Simulation summary

Calculations on C2H2N2S2 [Pbca] (at 3 GPa) with r²SCAN+D3(BJ) yield a lowest optical-branch frequency at the BZ center (negative for an imaginary mode) of 43.81 cm^-1.
With PET-MAD-S 1.6+D3(BJ) (machine-learned potential), we obtain for Ag2ZnSiSeTe3 [Cm, #8] a lowest optical-branch frequency at the BZ center (negative for an imaginary mode) of 39.52 cm^-1.
Calculations on NaTaO3 [Cmcm] with PBEsol yield a lowest optical-branch frequency at the BZ center (negative for an imaginary mode) of -56.45 cm^-1, an average high-frequency dielectric constant of 5.339 and a zero-frequency electronic refractive index (directional average) of 2.311.
Calculations on Ta2Ti3C2N3 [P3m1, #156] with MACE-MPA-0 (machine-learned potential) yield a lowest optical-branch frequency at the BZ center (negative for an imaginary mode) of 31.94 cm^-1.
With PET-OMat-S (machine-learned potential), we obtain for ZrTaNi2Si4 [P4mm, #99] a lowest optical-branch frequency at the BZ center (negative for an imaginary mode) of 117.1 cm^-1.
Calculations on Sn5Ge2C3 [R3m, #160] with MACE-MPA-0 (machine-learned potential) yield a lowest optical-branch frequency at the BZ center (negative for an imaginary mode) of 16.78 cm^-1.
Calculations on BaCaP [P4/nmm, #129] with PBEsol yield a lowest optical-branch frequency at the BZ center (negative for an imaginary mode) of 60.77 cm^-1.
With PBEsol, we obtain for perovskite-type Mn4C [Pm-3m] (remark: doubtful) a lowest optical-branch frequency at the BZ center (negative for an imaginary mode) of 167.9 cm^-1.
Calculations on Cs4CdZnSi2 [C2/m, #12] with MACE-MPA-0 (machine-learned potential) yield a lowest optical-branch frequency at the BZ center (negative for an imaginary mode) of 29.01 cm^-1.
With HSE06+D3(BJ), we obtain for C2H4O2SSe [Pc, #7] (P = 1.5 GPa) a lowest optical-branch frequency at the BZ center (negative for an imaginary mode) of 39.51 cm^-1.
With PET-OMat-S (machine-learned potential), we obtain for Mn2CuCd [F-43m, #216] a lowest optical-branch frequency at the BZ center (negative for an imaginary mode) of 138.0 cm^-1.
With MACE-MPA-0 (machine-learned potential), we obtain for Pt6FeCo5 [Immm] a lowest optical-branch frequency at the BZ center (negative for an imaginary mode) of -86.19 cm^-1.
With PBEsol, we obtain for MnNiSe2O8 [P-3m1] (remark: not the ground state) a lowest optical-branch frequency at the BZ center (negative for an imaginary mode) of 61.10 cm^-1.
Calculations on Ni8Sn3 [C2/m, #12] with SevenNet-0 (machine-learned potential) yield a lowest optical-branch frequency at the BZ center (negative for an imaginary mode) of 56.92 cm^-1.
With PET-OMat-S (machine-learned potential), we obtain for YSc2AlN4 [Pmmm] a lowest optical-branch frequency at the BZ center (negative for an imaginary mode) of -180.7 cm^-1.
With MACE-MPA-0 (machine-learned potential), we obtain for Ca2Sc2O5 [C2/m] a lowest optical-branch frequency at the BZ center (negative for an imaginary mode) of 141.8 cm^-1.
With PET-MAD-S 1.6+D3(BJ) (machine-learned potential), we obtain for Cs4MgCdSn2 [C2/m, #12] a lowest optical-branch frequency at the BZ center (negative for an imaginary mode) of 32.49 cm^-1.
With PBEsol, we obtain for CdHgSSe [P3m1, #156] (biaxial ε∥ = -1.6%, (0001) plane) a lowest optical-branch frequency at the BZ center (negative for an imaginary mode) of 27.14 cm^-1.
With PET-OMat-S+D3(BJ) (machine-learned potential), we obtain for C9H5F3MoO3 [P1, #1] a lowest optical-branch frequency at the BZ center (negative for an imaginary mode) of 41.77 cm^-1.
Calculations on BaSi7P10 [P1, #1] with PET-OMat-S (machine-learned potential) yield a lowest optical-branch frequency at the BZ center (negative for an imaginary mode) of 49.50 cm^-1.
With PBEsol, we obtain for Sr3ZrTi2O9 [P-3m1] (on the lattice of Ba3ZrTi2O9) a lowest optical-branch frequency at the BZ center (negative for an imaginary mode) of -109.6 cm^-1, an average high-frequency dielectric constant of 5.718, a zero-frequency electronic refractive index (directional average) of 2.391 and a refractive index difference ne − no of -0.008.
With PBEsol, we obtain for LiNbIrTl [F-43m, #216] a lowest optical-branch frequency at the BZ center (negative for an imaginary mode) of 148.3 cm^-1.
Calculations on Zr3Au5 [P4/mmm] with PET-OMat-S (machine-learned potential) yield a lowest optical-branch frequency at the BZ center (negative for an imaginary mode) of 31.90 cm^-1.
With PET-OMat-S (machine-learned potential), we obtain for sodium bismuth disulfide [R3m, #160] a lowest optical-branch frequency at the BZ center (negative for an imaginary mode) of 77.50 cm^-1.